Computed values

Task: estimate the PBE+D3(BJ) result for FeNbTe₃ (space group P2₁/m, no. 11) (non-spin-polarized).
Answer: cell volume per atom 23.4 Å^3/atom

Task: estimate the PET-OMAD-S (machine-learned potential) result for ordered InP₀.₅As₀.₅ (space group P4̄m2, no. 115) ((110) in-plane biaxial strain of -1%).
Answer: cell volume per atom 26.5 Å^3/atom

Q: What does LDA give for MgZn3O4 (space group Cc)?
A: The cell volume per atom is 11.4 Å^3/atom.

Task: estimate the PBEsol result for Ta₂NbN₃ (space group P6̄m2, no. 187).
Answer: cell volume per atom 10.6 Å^3/atom

Task: estimate the MACE-MPA-0+D3(BJ) (machine-learned potential) result for WMo3S5Se3 (space group Cm).
Answer: cell volume per atom 18.7 Å^3/atom

Task: estimate the PET-OMat-S+D3(BJ) (machine-learned potential) result for In₂Ga₃P₄As (space group Imm2, no. 44) ((010) in-plane biaxial strain of -0.8%).
Answer: cell volume per atom 22.6 Å^3/atom

Task: estimate the optB88-vdW result for RbPbI2Br (space group Pmmm) (at 1.5 GPa).
Answer: cell volume per atom 41.2 Å^3/atom

Task: estimate the SevenNet-l3i5+D3(BJ) (machine-learned potential) result for ordered Sc₀.₈In₀.₂N (space group C2/m, no. 12).
Answer: cell volume per atom 11.5 Å^3/atom